r2SCAN+U, with Eu²⁺ and U = 5 eV predicts that Li2Eu2Be3F12 in P2_13 has an energy gap Eg including the 4f states at the r2SCAN+U level of 4.14 eV.
r2SCAN+U, with Eu²⁺ and U = 5 eV gives EuGeO4H2 in I-42d an energy gap Eg including the 4f states at the r2SCAN+U level of 1.84 eV.
r2SCAN+U, with Yb³⁺ and U = 5 eV predicts that YbCO in C2/m (U: 5, valence: 3) has an energy gap Eg including the 4f states at the r2SCAN+U level of 2.34 eV.
r2SCAN+U, with Eu²⁺ and U = 5 eV predicts that Eu2SF2 in P-3m1 has an energy gap Eg including the 4f states at the r2SCAN+U level of 2.18 eV.